First-principles data

Task: estimate the HSE06+SOC result for the junction between In0.3125Al0.6875As0.1875P0.8125 and Al0.875Ga0.125As, pseudomorphic on Al0.875Ga0.125As(001).
Answer: band offset CBM(Al0.875Ga0.125As) − CBM(In0.3125Al0.6875As0.1875P0.8125) 0.151 eV, band offset VBM(In0.3125Al0.6875As0.1875P0.8125) − VBM(Al0.875Ga0.125As) -0.206 eV, calculated bandgap of In0.3125Al0.6875As0.1875P0.8125 2.040 eV and calculated bandgap of Al0.875Ga0.125As 1.985 eV

Q: What does dielectric-dependent PBE0 give for a Nb0.9Sm0.1O1.75N0.44/monolayer WSe2 gate stack (remark: a learned potential made the glass; this method failed its lab check; 4f levels left out)?
A: The calculated insulator band gap is 3.932 eV.

Q: What does r2SCAN+rVV10 with HSE06 band edges give for Ni3Sn4 (001) deposited on SrNb2O6 (011) (remark: this method failed a lab check: a barrier's change between two metals on one substrate)?
A: The electron barrier height is 1.34 eV and the hole barrier height is 3.17 eV.

Task: estimate the r2SCAN with HSE06 band edges result for the HfO2–FeIr interface (remark: a learned potential made the glass; doubtful).
Answer: hole barrier height 3.339 eV